Compound, Space group, Case, Theory, Remark, Result
MgAl2SiO6, R3, -, SevenNet-l3i5 (machine-learned potential), -, E_form -2.8 eV/atom
lead hafnium zirconium oxide (Pb2Hf2ZrO8), C2/m, pressurized to 10 GPa, GGA-PBEsol, -, V/N 14 Å3/atom
indium molybdenum tungsten nitride (In2MoWN6), R3, -, GGA-PBEsol, doubtful: two programs disagree under PBEsol, extinction coefficient κ (λ = 589 nm) 1.115
TaRuCoGa intermetallic, F-43m, +2% (111) biaxial strain, GGA-PBEsol, -, V/N 14 Å3/atom
Pt4Ni5 intermetallic, I4/mmm, -0.8% (001) biaxial strain, PBEsol+DMFT, -, largest long-lived d-shell local moment in the paramagnetic state 0.340 μB; maximum instantaneous local moment of a d shell 1.060 μB; effective mass enhancement 1.729
C2N2Te, Cmce, -, r2SCAN+D3(BJ), -, E_form 0.7 eV/atom
PbH3BCl5NSi, P21/m, -, r2SCAN+rVV10, -, harmonic mean of the directional hole effective masses 3.230 m_0
barium nickel oxide (BaNiO3), P63mc, +1% (10-10) biaxial strain, r²SCAN, doubtful, electron effective mass 1.52 m_0
La4RuAg3 intermetallic, Pmm2, -, HSEsol, -, average DOS within approximately ±0.2 eV of the Fermi level 0.603 states/eV per atom
Ta2Ni3 intermetallic, P4/nmm, +1% (001) biaxial strain, r²SCAN, -, V/N 14 Å3/atom
hafnium lead selenide (Hf5PbSe8), C2/m, +1% (100) biaxial strain, r2SCAN+rVV10, -, average DOS within approximately ±0.4 eV of the Fermi level 0.442 states/eV per atom; total energy per atom referenced to zero strain 1.968 meV/atom; mean biaxial stress (tension positive) 1.336 GPa
Nb6C5P, P-31m, -, r²SCAN, -, average DOS within approximately ±0.4 eV of the Fermi level 0.453 states/eV per atom